First-principles data

Calculations on Cs2UO4 (cesium uranium oxide) (No. 139) ((001) plane strained biaxially by +2.25%) with r²SCAN+D3(BJ) yield a static dielectric constant ε0 of 14.3. Calculations on Li6UO6 (R-3m) (+2% uniaxial strain along [1-100]) with DFT-PBEsol yield a static dielectric constant ε0 of 7.0. Calculations on BaAl2TiO6 (R-3) with DFT-PBEsol yield a static dielectric constant ε0 of 18.2. With DFT-PBEsol, we obtain for Ga2SSe2 (Cc) a static dielectric constant ε0 of 11.5. Calculations on C13H11Br2N2Sb (Cm) with DFT-PBEsol yield a static dielectric constant ε0 of 5.1. With DFT-PBEsol, we obtain for LaKSeTe (No. 160) a static dielectric constant ε0 of 12.9. With DFT-PBEsol, we obtain for Mg4S2SeTe (P3m1) (-2% biaxial strain in the (0001) plane) (remark: doubtful) a static dielectric constant ε0 of 7.4. Calculations on CsSrH3 (cesium strontium hydride) (No. 221) (uniaxial strain ∥ [001]: +1%) with DFT-PBEsol yield a static dielectric constant ε0 of 18.6. With DFT-PBEsol, we obtain for KB2BiO6 (No. 148) a static dielectric constant ε0 of 8.7. With DFT-PBEsol, we obtain for Na6H4ClF (No. 12) a static dielectric constant ε0 of 10.2. With DFT-PBEsol, we obtain for anti-CdCl2-type Cs2O ((0001) plane strained biaxially by -1.5%) a static dielectric constant ε0 of 11.4. With DFT-PBEsol, we obtain for Zn2SnSiO6 (R3) a static dielectric constant ε0 of 18.0. With DFT (r2SCAN), we obtain for Sn3Si2GeN8 (Cm) a static dielectric constant ε0 of 21.2. With DFT-PBEsol, we obtain for NaLaZr2O6 (R3) a static dielectric constant ε0 of 32.9. Calculations on YSc2InN4 (Cm) with DFT-PBEsol yield a static dielectric constant ε0 of 52.5. Calculations on YLiO2 (yttrium lithium oxide) (No. 194) with DFT-PBEsol yield a static dielectric constant ε0 of 20.0. With DFT-PBEsol, we obtain for K2ZrPoO6 (No. 225) (remark: doubtful) a static dielectric constant ε0 of 23.6. Calculations on Al5P2As2Sb (No. 5) with DFT-PBEsol yield a static dielectric constant ε0 of 11.8. With DFT-PBEsol, we obtain for InAlO3 (indium aluminum oxide) (No. 161) a static dielectric constant ε0 of 13.3. With DFT-PBEsol, we obtain for Ag3TlHfS4 (silver thallium hafnium sulfide) (No. 215) a static dielectric constant ε0 of 8.3. With DFT-PBEsol, we obtain for TaNbN2 (Imm2) (-2% biaxial strain in the (001) plane) (remark: doubtful) a static dielectric constant ε0 of 23.5. With DFT-PBEsol, we obtain for Ga2PAs (No. 8) (remark: doubtful) a static dielectric constant ε0 of 14.1. With r²SCAN+D3(BJ)-ATM, we obtain for H8NC3Cl (No. 14) (+2.4% uniaxial deformation along [010], cell otherwise fixed) a static dielectric constant ε0 of 4.1. With DFT-PBEsol, we obtain for ZnSiPSb (No. 9) (remark: doubtful) a static dielectric constant ε0 of 15.8.